r2SCAN meta-GGA run on LaPdAgZn intermetallic in R3m finished: magnitude of the Pd quadrupole coupling constant = 158 MHz, frequency of the uppermost Pd NQR line = 47.5 MHz, principal EFG component Vzz at the Ag site = 9.98 ×10²¹ V/m², quadrupole asymmetry parameter for silver = 0.00, principal EFG component Vzz at the Zn site = 7.57 ×10²¹ V/m², quadrupole asymmetry parameter for zinc = 0.00
r2SCAN meta-GGA run on SrNi2Cu intermetallic in R3m finished: magnitude of the Cu quadrupole coupling constant = 31.0 MHz, frequency of the uppermost Cu NQR line = 15.5 MHz
r2SCAN meta-GGA run on In2Ga2Al in P4/mbm finished: magnitude of the Ga quadrupole coupling constant = 14.9 MHz, frequency of the uppermost Ga NQR line = 7.73 MHz, principal EFG component Vzz at the Al site = 2.33 ×10²¹ V/m², quadrupole asymmetry parameter for aluminum = 0.00, magnitude of the Al quadrupole coupling constant = 8.27 MHz, frequency of the uppermost Al NQR line = 2.48 MHz
r2SCAN meta-GGA run on nickel aluminum chromium sulfide (NiAlCr4S8) in F-43m finished: magnitude of the Al quadrupole coupling constant = 1.43 MHz, frequency of the uppermost Al NQR line = 0.428 MHz, principal EFG component Vzz at the Cr site = -0.58 ×10²¹ V/m², quadrupole asymmetry parameter for chromium = 0.24, magnitude of the Cr quadrupole coupling constant = 2.10 MHz, frequency of the uppermost Cr NQR line = 1.06 MHz
r2SCAN meta-GGA run on strontium bismuth oxide (Sr2Bi2O5) in P21/c finished: magnitude of the Bi quadrupole coupling constant = 654 MHz, frequency of the uppermost Bi NQR line = 106 MHz
r2SCAN+U run on K2BaCu(NO2)6 in Fmmm finished: magnitude of the Ba quadrupole coupling constant = 22.3 MHz, frequency of the uppermost Ba NQR line = 11.2 MHz, principal EFG component Vzz at the Cu site = -16.1 ×10²¹ V/m², quadrupole asymmetry parameter for copper = 0.15, magnitude of the Cu quadrupole coupling constant = 85.5 MHz, frequency of the uppermost Cu NQR line = 42.9 MHz
r2SCAN meta-GGA run on Mo2Al intermetallic in P-3m1 finished: magnitude of the Al quadrupole coupling constant = 4.87 MHz, frequency of the uppermost Al NQR line = 1.46 MHz
r2SCAN+U run on LiNiOF2 in P21/c finished: magnitude of the O quadrupole coupling constant = 18.4 MHz, frequency of the uppermost O NQR line = 5.45 MHz
r2SCAN meta-GGA run on cesium copper titanium sulfide (CsCu3TiS4) in P21/m finished: magnitude of the Ti quadrupole coupling constant = 10.4 MHz, frequency of the uppermost Ti NQR line = 2.23 MHz
r2SCAN meta-GGA run on BaAu3In intermetallic in Cmcm finished: magnitude of the In quadrupole coupling constant = 168 MHz, frequency of the uppermost In NQR line = 27.5 MHz
r2SCAN meta-GGA run on strontium gadolinium bismuth oxide (Sr4GdBiO8) in P2/m finished: magnitude of the Bi quadrupole coupling constant = 514 MHz, frequency of the uppermost Bi NQR line = 83.0 MHz
r2SCAN meta-GGA run on CrMnPd6 intermetallic in P4/mmm finished: magnitude of the Mn quadrupole coupling constant = 0.558 MHz, frequency of the uppermost Mn NQR line = 0.168 MHz